formula  case  method  remark  ΔH(298 K) of reaction [eV]
reaction Cu(hfac)(cod)(g) + 1/2 N2H4(g) → Cu(s) + Hhfac(g) + cod(g) + 1/2 NHNH(g)  Hhfac: hexafluoroacetylacetone (enol), cod: 1,5-cyclooctadiene, hfac: hexafluoroacetylacetonate  ωB97M(2) with measured sublimation enthalpies  the same calculation in ωB97M-V missed its lab check  1.03
reaction Ni(tmeda)Cl2(g) + 2 Zn(C2H5)2(g) → Ni(s) + 2 Zn(C2H5)Cl(g) + 3/2 C2H4(g) + 1/2 C2H6(g) + 2 C2H2(g) + 2 HCN(g) + 11/2 H2(g)  tmeda: tetramethylethylenediamine  ωB97M(2) with measured sublimation enthalpies  the same calculation in ωB97M-V missed its lab check  8.24